DFT results

According to detailed balance with unit sticking on RPBE//rev-vdW-DF2, NO adsorbed on Si-terminated t-WSi2(112) (remark: the same calculation in rev-vdW-DF2 missed its lab check on binding energies; the surface itself rearranges) has a log10(k_des/s⁻¹) at 200 °C of -2.0, a log10(k_des/s⁻¹) at 300 °C of 1.3 and a log10(k_des/s⁻¹) at 400 °C of 3.7.
According to HSE06, a defect pair of nitrogen-site carbon and a nitrogen-site vacancy in wurtzite aluminium nitride in P63mc, No. 186 (q = +1, S = 1/2, approximate Cs symmetry) has a total spin population on the Al atoms of 0.66 electrons, a total spin population on the C atoms of 0.12 electrons and a total spin population on the N atoms of 0.23 electrons.
According to ωB97M-V//ωB97X-D3(BJ), the gas-phase dissociative ionization e⁻ + GeF(dmamp) → GeF⁺ + dmamp + 2 e⁻ (dmamp: 1-dimethylamino-2-methyl-2-propoxo) (remark: not checked against measurements) has a thermochemical threshold at 0 K of 12.16 eV.
At the ωB97M-V//ωB97X-D3(BJ) level, the gas-phase dissociative electron attachment e⁻ + Nb(NMe2) → Nb + NMe2⁻ (remark: not checked against measurements) shows a thermochemical threshold at 0 K of 2.88 eV.
According to rev-vdW-DF2, CH3CHCHC on the Al-terminated (100) surface of RuAl (remark: this method missed its lab check) has a ΔEf [CH4(g)/H2(g) reference] of 4.22 eV.
According to HSE06 (partly with r2SCAN force constants) + T-matrix and Boltzmann transport, the silicon monovacancy (V_Si) in beta-trisilicon tetranitride (charge state -4, free-carrier scattering neglected, directionally averaged) (remark: the same calculation in r2SCAN missed its lab check on dopants that give free carriers; the defect's scattering is probably a little low; this method makes the pure crystal's conductivity far too high; a defect's relative effect may be much too large; a lower structure may have been missed; this charge state may not be the stable one) has a critical defect density nc for a 10% loss of lattice thermal conductivity (LTC) at 300 K of 3.9e+18 cm⁻³ and a critical defect density nc for a 50% loss of lattice thermal conductivity (LTC) at 300 K of 5.6e+19 cm⁻³.
At the GGA-PBEsol level, Ge-alloyed polar Pca2₁ ZrO2 with Ge on 6.25% of cation sites ((001) film, -2% biaxial strain, one Zr30Ge2O64 SQS) (remark: not checked against measurements) shows a lattice parameter a of 5.173 angstrom, a lattice constant b of 4.932 angstrom and a cell parameter c of 5.125 angstrom.
At the ωB97X-D3(BJ) level, gaseous Pd(OAc) (name: (acetato)palladium) shows a Hirshfeld charge q(Pd) of 0.49 e, a Hirshfeld charge on the acetato ligand of -0.49 e, a spin population (Hirshfeld) of the palladium atom of 0.81 and a Hirshfeld spin population on the acetato ligand of 0.19.
According to r2SCAN with HSE06 band edges, interstitial arsenic in calcium difluoride in Fm-3m, No. 225 (remark: a lower state may be missing; an unsure finite-size correction; the host's gap may be too narrow) has a (2+/3+) CTL above the VBM of 4.14 eV and a (2+/3+) CTL below the CBM of 5.30 eV.
At the transition-state theory on optB88-vdW//r2SCAN+rVV10 level, the reaction O-H* + Mo(PhEt)2 → O-Mo(PhEt)(PhEt·H)* (Mo(PhEt)2 = bis(ethylbenzene)molybdenum) at a full inhibitor layer of trimethoxy(propyl)silane (bound by Si(nPr)(OMe)3 + H* → SiC5H13O2* + CH4O; 2.8 per nm²), less one molecule per cell, on OH-terminated amorphous SiO2 (4.1 OH nm⁻²) (surface cell area 1.45 nm², p = 10 Pa) (remark: not checked against measurements; a spectator ligand has slipped on or left its metal; an unconfirmed saddle; one patch of a glass that a learned potential made; the product can fall back, so it assumes a further step that takes 1 s; the slab has a lower form; with estimated vibrations) shows a log10(r_net / s⁻¹) per site at 150 °C, competing reactions neglected of -14.6, a log10(r_net / s⁻¹) per site at 250 °C, competing reactions neglected of -14.8 and a log10(r_net / s⁻¹) per site at 350 °C, competing reactions neglected of -14.9.
At the scalar-relativistic Hartree-Fock level, the Mn + Ga system (two neutral atoms in free space) (lowest state found, E(AB) − E(A) − E(B)) (remark: not checked against measurements) shows an interaction energy at a separation of 1.2 Å of 44.30 eV, an interaction energy at a separation of 1.3 Å of 29.44 eV, an interaction energy at a separation of 1.4 Å of 20.01 eV, an interaction energy at a separation of 1.5 Å of 13.85 eV, an interaction energy at a separation of 1.6 Å of 9.722 eV and an interaction energy at a separation of 1.8 Å of 4.945 eV.
According to LAK on r2SCAN geometries, an O atom (bonded to 2 In and 1 Ga; 2.63 Å from the defect) at an O vacancy (charge +2; the missing O was bonded to 2 In and 1 Ga; nearest metals Ga at 2.0 Å, In at 2.0 Å, In at 2.9 Å, In at 3.4 Å and Ga at 3.5 Å) in amorphous In-Ga-Zn oxide (In:Ga:Zn = 1:2:1) (remark: such values missed their lab check; a learned potential made the glass; includes a lasting rearrangement of the glass) has an oxygen-17 quadrupolar coupling C_Q of 5.35 MHz.